{"formula": "low-density a-InGaZnO4 (ρ = 5.24 g/cm³)", "case": "In atom (neighbours O at 2.06, 2.12, 2.13, 2.24, 2.27 and 2.60 Å; nearest metal Ga at 3.11 Å; 4.0 Å from the defect) at an O vacancy holding one H (charge 0; as H on metal; the missing O was bonded to 2 Ga and 1 Zn; nearest metals Ga at 1.8 Å, Ga at 2.0 Å, Zn at 2.3 Å, In at 3.4 Å and In at 3.9 Å)", "xc": "HSE06 on r2SCAN geometries", "remark": "a learned potential made the glass; it may ionize in a larger cell; this form is never the stable one in HSE06", "s-orbital spin population in the atom's PAW sphere [electrons]": 0.003, "p component of the local spin magnetization in the PAW sphere [electrons]": 0.000, "d component of the site-projected spin magnetisation (PAW sphere) [electrons]": 0.000}